Computed values

Calculations on trigonal GaGeO3 (P-31m, no. 162) (in the unit cell of GaSiO3) with r2SCAN yield a mean nearest-neighbor separation of 1.843 angstrom and an average Ge-site bond length (6 nearest neighbors) of 1.839 angstrom.
With r2SCAN, we obtain for triclinic Bi4MgO8 (P-1, no. 2) (+2% biaxial strain parallel to (001), zero out-of-plane strain) an E_strained − E_unstrained of 7.993 meV per atom and a mean in-plane stress (negative in compression) of 4.018 GPa.
With PBEsol, we obtain for stannite HgCu2GeS4 ((110) biaxial strain, ε = +1%) a lowest optical phonon frequency at Γ (imaginary shown as negative) of 44.63 cm^-1.
Calculations on Pd3Al (Pm-3m) with LDA yield an atomic volume of 13.9 A^3/atom.
With PBEsol, we obtain for trigonal HgNaLiF6 (P312, no. 149) a lowest optical phonon frequency at Γ (imaginary shown as negative) of -167.6 cm^-1.
Calculations on V3Ru2Ir (C2/m) with PBEsol yield a formation enthalpy of -0.26 eV atom⁻¹.
With LDA, we obtain for tetragonal CsClF (I4/mmm, no. 139) (remark: doubtful) a directional harmonic mean hole mass ⟨1/mh*⟩⁻¹ of 3.561 m₀.
Calculations on rhombohedral Cd2CsBO3Cl2 (R32, no. 155) with PBEsol yield a formation enthalpy of -1.71 eV atom⁻¹.